First-principles data

Sc substituting for Cu at the Σ5 (210)[001] symmetric tilt grain boundary in fcc Cu, one Sc atom per 0.14 nm² of boundary, pulled along its normal at 0 K with the lateral lattice held, 30-site bicrystal 3.6 Å across at its narrowest with boundaries 12 Å apart, strain counted from the clean bicrystal's length, tension positive / r²SCAN (remark: a rearranged structure's, as it has already given way in part) / axial stress at an applied strain of 12% 10.2 GPa / axial stress at an applied strain of 15% 10.9 GPa / axial stress at an applied strain of 18% 12.1 GPa / axial stress at an applied strain of 21% 12.9 GPa / axial stress at an applied strain of 22.5% 13.0 GPa / axial stress at an applied strain of 23.25% 13.0 GPa
perfect face-centred cubic Ag, strained in tension perpendicular to (111) at 0 K, lateral lattice vectors frozen, shear not allowed, minimal cell and hence no slip, tensile stress > 0 / r²SCAN / axial stress at an applied strain of 18% 12.9 GPa / axial stress at an applied strain of 21% 13.0 GPa / axial stress at an applied strain of 21.75% 13.0 GPa / axial stress at an applied strain of 22.5% 13.0 GPa / axial stress at an applied strain of 24% 12.8 GPa / axial stress at an applied strain of 27% 12.1 GPa
interstitial C at the Σ5 (310)[001] symmetric tilt grain boundary in bcc Mo, 1 C atom per 0.31 nm² of GB, loaded normal to the GB at 0 K, lateral dimensions fixed, 52-site bicrystal, minimum width 5.2 Å, GB spacing 13 Å, strain relative to the clean bicrystal length, tension positive / PBEsol / axial stress at an applied strain of 0% -3.6 GPa / axial stress at an applied strain of 3% 9.3 GPa / axial stress at an applied strain of 6% 19.7 GPa / axial stress at an applied strain of 9% 27.5 GPa / axial stress at an applied strain of 12% 33.0 GPa / axial stress at an applied strain of 12.75% 34.0 GPa
a perfect crystal of hcp Ru, pulled normal to (10-11) at 0 K with the lateral lattice held and no shear, in its smallest cell, which allows no slip, tension positive / r²SCAN / axial stress at an applied strain of 18% 47.4 GPa / axial stress at an applied strain of 18.75% 47.4 GPa / axial stress at an applied strain of 19.5% 47.3 GPa / axial stress at an applied strain of 21% 46.9 GPa / axial stress at an applied strain of 24% 45.1 GPa / axial stress at an applied strain of 27% 42.6 GPa